Computed values

Pt-Fe-Co compound Pt3Fe3Co2 [P-4m2] by DFT (LDA) => electronic density of states near the Fermi level (within about 0.2 eV) 1.138 states/eV per atom, spin polarisation of the electronic states near the Fermi level -25.14 %, maximum local spin moment 2.630 μB
Nb-Mo-Ir-Pt compound Nb2Mo4IrPt [Pm] by DFT (LDA) => K0 283 GPa
TiO2-II by DFT-PBEsol => lowest zone-center optical phonon frequency (negative if imaginary) 145.2 cm^-1
MgZnO2 (magnesium zinc oxide) [P-4m2], strained +3.6% in shear between [110] and [001] by rigid-ion Morse (force field) => strain energy per atom 3.013 meV atom⁻¹, shear stress component 2.269 GPa
Mg2Zn2SeTe3 [Fmm2], uniaxially strained by -0.5% along [100] by DFT-r2SCAN => mean atomic volume 29.2 Å³/atom
TiWO5 (titanium tungsten oxide) [Amm2] by r2SCAN+rVV10 (remark: doubtful: it includes the strain energy of another functional's geometry) => E_f -2.67 eV atom⁻¹
LiCo3Fe3Ge4 (lithium cobalt iron germanide) [R3m], +0.5% biaxial strain parallel to (11-20) by DFT-PBE => lattice parameter c 19.21 angstrom, calculated density 7.637 g/cm3, nearest-neighbor distance averaged over all atoms 2.425 angstrom, shortest Ge–X distance (X in the first shell) 2.398 angstrom, largest Ge–ligand distance in the first coordination shell 2.572 angstrom, lattice strain Δd/d0 of the (11-20) planes -0.339 %
LaBiAl2O6 (lanthanum bismuth aluminum oxide) [P4/nbm] by MACE-MPA-0 (machine-learned potential) => maximum zone-centre vibrational frequency of the computational cell 711.2 cm^-1, energy relative to the ordered I-42m structure 1.103 meV atom⁻¹
GeBi2Se2Te2, sheet by DFT (LDA) (remark: doubtful) => electron affinity 5.72 eV
K-Co-In compound KCo2In9 [P6/mmm], under biaxial strain of +3% in the (10-10) plane, other dimensions fixed by MACE-MPA-0 (machine-learned potential) => strain energy per atom 11.78 meV atom⁻¹, average of the two in-plane principal stresses (tension taken as positive) 2.364 GPa
PtPd2NiGe4 [Pm], -0.5% biaxial strain in the (001) plane by AM05 => electronic density of states near the Fermi level (within about 0.2 eV) 0.325 states/eV per atom
Mn3Fe2O5 (manganese iron oxide) [R-3m] by MACE-MPA-0 (machine-learned potential) (remark: without LO-TO splitting) => highest optical phonon frequency at Γ 479 cm^-1